{"compound": "lithium selenogallate (LiGaSe2)", "space_group": "P3m1, no. 156", "method": "DFT-LDA", "computed band gap [eV]": 0.00, "experiment": "LiGaSe2 (Pna21): band gap = 3.65 eV (single crystal, 298 K)"}
{"compound": "Ti2ZnN", "space_group": "P63/mmc, no. 194", "system": "+2.4% strain applied along the [1-100] axis", "method": "DFT-LDA", "electronic DOS in a window of about ±0.2 eV centered on the Fermi energy [states/eV per atom]": 0.536}
{"compound": "Y2Ni4Ge2SbAs", "space_group": "Amm2", "method": "r2SCAN meta-GGA", "volume [Å³ per atom]": 16.8}
{"compound": "Ca2AgAlTe4", "space_group": "I-42m", "method": "MVS", "orientationally averaged effective hole mass (harmonic average) [m_0]": 2.282}
{"compound": "Y2Ni6B", "space_group": "Fm-3m, no. 225", "method": "DFT (PBEsol)", "lowest optical phonon frequency at Γ (imaginary shown as negative) [cm⁻¹]": 80.91}
{"compound": "RbLi2InBrCl5", "space_group": "P1, no. 1", "method": "DFT (PBEsol)", "computed band gap [eV]": 3.59}
{"compound": "TiSn3O8", "space_group": "Immm", "method": "MS-B86bl", "volume [Å³ per atom]": 12.0}
{"compound": "wurtzite-derived Mg2SbN3", "space_group": "Cmc21", "method": "PET-MAD-S 1.6 (machine-learned potential)", "E_form [eV per atom]": -0.55}